Computed values

Q: What does HSE06+D3(BJ) give for a sheet of Bi5SbS4Te5 (space group Cm) (1 layer)?
A: The electron affinity (EA) is 4.6 eV.

Q: What does HISS give for a (10-11)-oriented Ba4Zn2In surface (space group R-3m) (9.8 Å thick) (remark: doubtful: it includes the strain energy of another functional's geometry)?
A: The surface energy γ is 0.3 J m-2.